| formula | space group | functional | result |
|---|---|---|---|
| Be2NbN3 | Cc | r2SCAN | calculated density 4.40 g/cm³; E_coh per atom 5.87 eV per atom |
| NiTa5S4 | Aem2 | r2SCAN | formation energy -0.68 eV per atom |